{"formula": "LiGd2IrO6 (lithium gadolinium iridium oxide)", "sg": "P21/c", "xc": "DFT (r2SCAN)", "DOS(EF) [per eV per atom]": 0.066}
{"formula": "BaNp6F25 (barium neptunium fluoride)", "sg": "R-3m", "xc": "r2SCAN+U", "DOS(EF) [per eV per atom]": 0.34}
{"formula": "Rh2PtAl intermetallic", "sg": "Cmmm", "xc": "DFT (r2SCAN)", "DOS(EF) [per eV per atom]": 0.70}
{"formula": "MgFeGe (magnesium iron germanide)", "sg": "Pnma", "xc": "DFT (r2SCAN)", "DOS(EF) [per eV per atom]": 0.29}